{"compound": "TaVN2", "space_group": "Pmm2", "method": "PET-OMAD-S (machine-learned potential)", "energy of formation [eV/atom]": -1.33}